Computed values

According to r²SCAN+rVV10, a C atom (bonded to 2 C and Si) of intact adsorbed SiPh(OMe)3 on clean Cu(111) surface (at a coverage of 0.67/nm²) has a C-C bond distance of 1.41 Å, an interatomic distance between bonded C and Si atoms of 1.84 Å and a perpendicular height above the outermost heavy atom of the adsorbate-free substrate of 2.6 Å.